First-principles data

- Si(100)-(2×1), with one F on each dimer atom, O atom (in CO2; bonded to C) of reacted CO2 (inserted into a surface Si-Si bond), coverage 0.85 per nm²: r2SCAN+rVV10 (remark: other products may be lower) d_O-C 1.19 Å, height z (z = 0 at the top heavy atom of the adsorbate-free surface) 1.1 Å
- amorphous In-Ga-Zn oxide (In:Ga:Zn = 2:1:3), Zn atom (bonded to 5 O; 3.43 Å from the defect) at an O vacancy holding one H (charge +1; as H on metal; the missing O was bonded to 1 In, 1 Ga and 2 Zn; nearest metals Zn at 1.8 Å, Zn at 1.9 Å, In at 2.2 Å, Ga at 2.3 Å and Zn at 3.4 Å): r²SCAN (remark: not checked against measurements; a learned potential made the glass; without the cell's charged background, about 0.2 eV higher per unit of positive charge; with the core hole its sign may differ) initial-state ΔBE(Zn 1s) vs. the Zn mean in the defect-free film 0.10 eV, initial-state contribution to the Zn 1s binding energy shift, referenced to the same atom with no defect present 0.21 eV
- AlN(10-10), with one NH2 on each top Al and one H on each top N, band of the symmetric N-H stretch of NH2 bonded to Hf (2 modes per cell) at the reacting site after the step N-H* + N-Hf(NH2)3* → (N)2Hf(NH2)2* + NH3 (earlier: HfCl4 binds at N-H and loses Cl as HCl, then NH3 replaces the grafted group's Cl with NH2, releasing HCl (three times)), 0.9 nm² cell: r2SCAN+rVV10 (remark: not checked against measurements; the product may have lower forms) absolute IR intensity A per cell (E-field perpendicular to the surface) 0.0 km/mol
- hydroxylated (1̄11) surface of monoclinic ZrO₂ with 4.5 bridging OH groups per nm², surface Zr atom (bonded to 6 O; 1.4 Å below the adsorbate-free surface's top heavy atom) beside intact adsorbed EtCOOH, adsorbed at an areal density of 0.75/nm²: PBEsol ΔSCF on r2SCAN+rVV10 geometries (remark: its lab check passed, but had no case like this; its calibration, in a metal, may not carry over; at best metastable, as a reacted form is lower; a bond of the surface opens; less sure for a transition metal in a compound) Zr 3d5/2 BE (vs. E_vac of the adsorbate-free surface, one-point calibration to experiment) 186.08 eV
- amorphous gallium zinc oxide with an atomic Ga:Zn ratio of 1:1, 36 Ga atoms, defect-free, melt-quenched sample 5: HSE06 on r2SCAN geometries (remark: such values missed their lab check; a learned potential made the glass) mean absolute C_Q(⁷¹Ga) (all sites) 16.6 MHz, ⟨abs(C_Q)⟩ of ⁷¹Ga over the 32 sites with 4 Ga–O bonds each 16.7 MHz, ⟨abs(C_Q)⟩ of ⁷¹Ga over the 4 sites with 5 Ga–O bonds each 16.0 MHz
- clean Mo(110), Si atom (bonded to 3 H and N, and to 2 Mo of the surface) of intact adsorbed SiH3(NEt2), adsorbed at an areal density of 0.89/nm²: r2SCAN ΔSCF on r2SCAN+rVV10 geometries (remark: not checked against measurements; at best metastable, as a reacted form is lower) core-level Si 2p3/2 binding-energy shift (relative to Si bonded to 3 H and N in gaseous SiH3(NEt2), after adding the adsorbate-free surface's work function) -1.60 eV, initial-state part of the Si 2p3/2 shift (relative to Si bonded to 3 H and N in gaseous SiH3(NEt2), after adding the adsorbate-free surface's work function) 1.47 eV, final-state (screening) part of the Si 2p3/2 shift (relative to Si bonded to 3 H and N in gaseous SiH3(NEt2), after adding the adsorbate-free surface's work function) -3.07 eV
- gaseous MnCp(CO)(NCMe), name: (acetonitrile)(carbonyl)(cyclopentadienyl)manganese: binary-encounter-Bethe (BEB) theory on Hartree-Fock orbitals with an ωB97M-V threshold (remark: not checked against measurements; a ground state's spin is unsure) electron-impact ionization rate constant (Maxwellian EEDF, Te = 2 eV) 1.5e-15 m³/s, electron-impact ionization rate constant (Maxwellian EEDF, Te = 3 eV) 7.4e-15 m³/s, electron-impact ionization rate constant (Maxwellian EEDF, Te = 5 eV) 3.5e-14 m³/s, electron-impact ionization rate constant (Maxwellian EEDF, Te = 10 eV) 1.6e-13 m³/s
- dissociation of adsorbed RhCl(CO)₂ into adsorbed Rh(CO)₂ and Cl on H-precovered Rh(211) (11.2 H atoms per nm²), cell cross-section 1.07 nm^2: RPBE//rev-vdW-DF2 (remark: the barrier may be too high, as the path starts above the reactants' lowest state; any barrier to entering the layer is left out) apparent activation barrier, referenced to the gas-phase reactant -1.63 eV
- substitutionally H-doped MgZnO₂ (Pmc21, 6.25% of O sites, 2.6×10²¹ cm⁻³), ordered alloy, periodic array of neutral dopants, site beside 2 Mg and 2 Zn, at the undoped r2SCAN lattice, site symmetry m, no spin-orbit coupling: TASK on r2SCAN geometries (remark: not checked against measurements; another form is close in energy, and other methods may prefer it) EF − EC (rigid-band approximation, undoped host at the same electron concentration) 1.484 eV, DOS(EF) of the pristine host under equivalent rigid-band electron doping 3.4e+21 per eV per cm³
- cubic zinc-blende Al₀.₆₇Sc₀.₃₃N with 8.33% of the cations substituted by Zn and 8.33% by Hf, zero pressure, one Al₂₄Sc₁₆Hf₄Zn₄N₄₈ SQS: HSE06 on r2SCAN+rVV10 geometries (remark: this method missed its lab check) theoretical E_gap (counting any defect levels) 2.92 eV
- zinc blende Al0.75Sc0.25N with Hf on 4.17% of the cation sites and C on 4.17% of the anion sites, stress-free, one quasi-random Al34Sc12Hf2C2N46 cell: r²SCAN (remark: not checked against measurements) lattice parameter a 4.529 Å
- Si-site Al at the commensurate WSi₂(110)/TaN(0001) heterointerface, with tetragonal WSi₂ and Ta-terminated TaN of WC type, A = 0.71 nm² per solute, coincidence lattice of 4:9 surface meshes, azimuthal rotation 0.2°, TaN strained by 3.1% and 2.3%: GGA-PBEsol (remark: the same calculation in r2SCAN missed its lab check; an idealized interface, with no sites tried inside the TaN; the conductor would break within itself first) change in Griffith work of interfacial separation per solute atom (Rice-Wang, negative if embrittling), solute on the TaN fracture surface 1.24 eV
- P at the symmetric Σ11 (332)[11̄0] tilt GB in face-centered cubic Cu, taking the place of copper atoms, 0.83 solute atoms per square nanometre: r2SCAN + Landauer transport (remark: this method missed its lab check on pure metals' clean boundaries; may not be converged) excess specific resistance relative to the clean boundary 0.062 fΩ m², RA 0.245 fΩ m², ⟨R⟩, average electron reflection probability 21.6 %, areal Landauer conductance 0.8796 ×10¹⁵ S/m²
- (101) surface of α-cristobalite SiO₂ with 4.9 Q³ silanols/nm², band of the antisymmetric O-C stretch of CH bonded to two O (mixed with the bend of CH bonded to two O; one mode per cell) at the reacting site after the step O-Ru(C5H5)* + HCOOH → O-Ru(O2CH)* + CpH (earlier: RuCp2 binds at O-H and loses Cp as CpH), supercell cross-section 1.6 nm²: GGA-PBEsol (remark: the product may have lower forms) average bond length for the stretching mode 1.273 Å
- gaseous P(NEtMe)2(OH)⁺, doublet, cation of: bis(ethylmethylamino)(hydroxy)phosphine: ωB97X-D3(BJ) distance from the P centre to the nearest ligand N atom 1.614 Å, longest P–N distance from the central atom to a ligand 1.637 Å, P–O interatomic distance 1.599 Å, N-P-N bond angle 111 °, narrowest N–P–O angle 101 °, maximum N-P-O angle 113 °
- gallium arsenide (GaAs), N replacing As paired with S replacing As, charge 0, spin 1/2, about Cs symmetry, nucleus: S with 4 Ga at 2.42 to 2.72 Å, part of the defect, 2.72 Å from the atom with the most spin: DD-PBE0 on HSE06 geometries (remark: this charge is never the stable one; probably depends on the cell's size; the isotropic part lacks core polarization) A_iso(³³S) 62.9 MHz, ³³S axial hyperfine coupling constant b (where A∥ = a + 2b) 2.21 MHz